First-principles data

compound; case; functional; remark; result
MgB2–Si(001) interface; -; r2SCAN with HSE06 band edges; this method failed its lab check; "n-type SBH 0.47 eV; p-type SBH 0.65 eV"
P63/mmc Cr2AlC(0001) on R-3m SrZrN2(10-14); -; r2SCAN+rVV10 with HSE06 band edges; this method failed a lab check: a barrier's change between two metals on one substrate; "n-type SBH -0.27 eV; p-type SBH 1.42 eV"
Y substituting for Ni at the type-B NiSi2(111)/Si(111) interface; incorporated dose: 1.95x10^14 at/cm2; DFT (r2SCAN); "another sort of site lies lower; the Fermi level reaches a band edge; a lone dopant may differ; an idealized interface; this method failed its lab check"; "n-type SBH 0.02 eV; Schottky barrier height for holes 0.76 eV"
Y–Ge(111) interface; -; r2SCAN with HSE06 band edges; -; "n-type SBH 0.23 eV; p-type SBH 0.42 eV"
Sc–GaN(0001) interface; -; r2SCAN with HSE06 band edges; this method failed its lab check; "n-type SBH 1.65 eV; p-type SBH 1.50 eV"
cubic BaTe(100) contacted by α2-Ti3Al(0001); -; r2SCAN+rVV10 with HSE06 band edges; this method failed a lab check: a barrier's change between two metals on one substrate; "n-type SBH 0.04 eV; p-type SBH 2.00 eV"
cubic ZnSe(100) contacted by hexagonal MoN(10-10); -; r2SCAN+rVV10 with HSE06 band edges; this method failed a lab check: a barrier's change between two metals on one substrate; "n-type SBH 0.95 eV; p-type SBH 1.40 eV"
ReB2–AlAs(110) interface; -; r2SCAN with HSE06 band edges; this method failed its lab check; "n-type SBH 0.49 eV; p-type SBH 1.50 eV"
orthorhombic Sb2Se3(100) contacted by TiSi2(001) [Fddd]; -; r2SCAN+rVV10 with HSE06 band edges; this method failed a lab check: a barrier's change between two metals on one substrate; "n-type SBH 0.59 eV; p-type SBH 0.75 eV"
P42/mnm TaO2(110) on P4/nmm AgLaOS(001); -; r2SCAN+rVV10 with HSE06 band edges; this method failed a lab check: a barrier's change between two metals on one substrate; "n-type SBH 1.24 eV; p-type SBH 1.16 eV"
Pt3Zn–Si(001) interface; -; r2SCAN with HSE06 band edges; this method failed its lab check; "n-type SBH 0.65 eV; p-type SBH 0.47 eV"
W(110)/LiTaO3(11−20); -; r2SCAN+rVV10 with HSE06 band edges; -; n-type SBH 1.27 eV
Yb3Si5–InAlP2(001) interface; -; r2SCAN with HSE06 band edges; "this method failed a lab check: a barrier's change between two contacts on one III–V crystal; this method failed a lab check: a barrier's change between two nitrides or other such compounds on Si or Ge"; "n-type SBH 0.33 eV; p-type SBH 1.90 eV"
Ir(100)/1L HfS2 junction; -; r2SCAN+rVV10 with HSE06 band edges; "the sheet didn't stay whole; this method failed a lab check: a barrier's change between two contacts, against spectra"; "n-type SBH 0.69 eV; p-type SBH 1.363 eV"
YB2–H-terminated diamond(001) interface; -; r2SCAN with HSE06 band edges; this method failed its lab check; "n-type SBH 4.17 eV; p-type SBH 1.13 eV"
pyroxene-type BiGaO3(010) contacted by hexagonal MoN(11-20); -; r2SCAN+rVV10 with HSE06 band edges; this method failed a lab check: a barrier's change between two metals on one substrate; "n-type SBH 0.54 eV; p-type SBH 2.40 eV"